Computed values

At the r2SCAN+U level, RbNpWO6 [Imma] shows an energy of formation of -2.60 eV per atom. At the r2SCAN+U level, NH4MoO3(IO3) [#33] shows an energy of formation of -0.98 eV per atom. According to DFT-r2SCAN, Ti3Nb2Pd [#123] has an energy of formation of -0.18 eV per atom. According to DFT-r2SCAN, MnGe [#12] has an energy of formation of -0.10 eV per atom. At the DFT-r2SCAN level, TiPd3Al2 [#123] shows an energy of formation of -0.79 eV per atom. According to DFT-r2SCAN, Hf3Fe2In [#123] has an energy of formation of -0.17 eV per atom. At the DFT-r2SCAN level, Hf6VRh5 [#59] shows an energy of formation of -0.75 eV per atom. According to r2SCAN+rVV10, Tl5PaS5 [C2/m] has an energy of formation of -0.85 eV per atom.